Computed values

formula, space group, system, method, result
cubic La6Pd13Zn4, #229, "indium incorporated on the palladium sublattice (6-fold site), 1 out of 26", GGA-PBEsol, density of states within about 0.4 eV of the Fermi energy 0.382 states/eV per atom
cubic Ta2NbRu, #225, -, rev-vdW-DF2, density of states within about 0.4 eV of the Fermi energy 0.652 states/eV per atom
hexagonal MoNi7, #187, -, vdW-DF3-opt2, density of states within about 0.4 eV of the Fermi energy 1.433 states/eV per atom
hexagonal FeZn2Al3Ga3, #189, -, GGA-PBEsol, density of states within about 0.4 eV of the Fermi energy 0.471 states/eV per atom
monoclinic Sc2Ag, #12, -, r²SCAN, density of states within about 0.4 eV of the Fermi energy 1.381 states/eV per atom
tetragonal FeCoAl2, #123, -, GGA-PBEsol, density of states within about 0.4 eV of the Fermi energy 0.780 states/eV per atom; spin polarisation of the electronic states near the Fermi level -37.18 %; largest single-site spin moment (m_max) 0.549 μ_B
Hf2ZrC3, P-1, -, r²SCAN, density of states within about 0.4 eV of the Fermi energy 0.129 states/eV per atom
hexagonal Mg6CoSn2, #189, "neutral tin-on-magnesium antisite defect (13-fold site), simulation box of 27 atoms", vdW-DF-cx, density of states within about 0.4 eV of the Fermi energy 0.408 states/eV per atom; spin polarisation of the electronic states near the Fermi level -2.91 %; largest single-site spin moment (m_max) 0.795 μ_B
tetragonal Pt9Cu2In, #123, -, r²SCAN, density of states within about 0.4 eV of the Fermi energy 0.786 states/eV per atom
tetragonal Ta5Mo3, #107, -, HISS, density of states within about 0.4 eV of the Fermi energy 0.718 states/eV per atom
Mg2Rh6C, Fm-3m, "P substituting for C, 1 in 4", r²SCAN, density of states within about 0.4 eV of the Fermi energy 0.750 states/eV per atom
rhombohedral Ta8VN9, #160, small pair separation, SG4, density of states within about 0.4 eV of the Fermi energy 0.081 states/eV per atom